Q: What does GGA-PBEsol give for the As_Te defect (site 4 of 4) in a sheet of ordered W0.5Mo0.5Te2 (As doping level: 6.25%)?
A: The density of states within about 0.4 eV of the Fermi energy is 0.311 states/eV per atom.

Task: estimate the r²SCAN result for a neutral Th-on-Fe antisite in ThFe2CSi (Cmcm) (30-atom cell).
Answer: density of states within about 0.4 eV of the Fermi energy 0.603 states/eV per atom

Task: estimate the GGA-PBE result for the V_Al^× defect (site 3 of 4) in CuAl7 (R-3m) (32-atom simulation cell).
Answer: density of states within about 0.4 eV of the Fermi energy 0.394 states/eV per atom

Q: What does GGA-PBE give for Mg substituting for Ag in AgLi5AlSn (R3m) (1 in 4)?
A: The density of states within about 0.4 eV of the Fermi energy is 0.324 states/eV per atom.

Q: What does GGA-PBE give for the B_Sn defect (next to 1 C) in Sn2CGe (Cm) (substitution level 1/18)?
A: The density of states within about 0.4 eV of the Fermi energy is 0.163 states/eV per atom.

Task: estimate the GGA-PBEsol result for LiPdAl2 (Fm-3m).
Answer: density of states within about 0.4 eV of the Fermi energy 0.225 states/eV per atom

Q: What does DFT-LDA give for CoMoSi4 (Cmmm)?
A: The density of states within about 0.4 eV of the Fermi energy is 0.636 states/eV per atom and the highest spin moment of any atom is 0.003 μB.

Q: What does GGA-PBE give for ordered Si0.5Ge0.375Sn0.125 (P3m1)?
A: The density of states within about 0.4 eV of the Fermi energy is 0.098 states/eV per atom.